First-principles data

Crystal & System & Functional & Remark & Result \\
\hline
V_O defect in the interface region of a-ZrO$_{2}$ on a-SiO$_{2}$ & 0.3 Å into the amorphous ZrO2 from interface 1 & TASK & one site in one model; shallow levels aren't counted; a lower structure may be missing & lowest-formation-energy charge state with the Fermi level at the valence band edge of amorphous ZrO$_{2}$ 2 e; q at E$_{F}$ = E$_{CBM}$ of amorphous ZrO$_{2}$ 0.00 e \\
an O vacancy with added 2 F near the interface of amorphous ZrO2 on amorphous Al2O3 & 0.1 Å into the amorphous Al2O3 from interface 1 & r2SCAN meta-GGA & one site in one model; shallow levels aren't counted; includes a wider rearrangement of the stack & lowest-formation-energy charge state with the Fermi level at the valence band edge of amorphous ZrO$_{2}$ 3 e \\